crystal  space group  system  functional  remark  result
cubic ZnS  F4̄3m  twinned slab bounded by two (111) twin boundaries three interplanar spacings apart, both interfaces combined  HSE06 on r²SCAN geometries  -  step in an electron's potential energy across the fault (going towards the cation face) 0.029 eV
2-cation-layer rutile (P42/mnm) TiO₂(110) slab in vacuum  -  nothing adsorbed on either face  r²SCAN+rVV10  not checked against measurements; these methods wrongly put other TiO2 phases below rutile  energy relative to the bulk rutile (P42/mnm) phase 429.6 meV per cation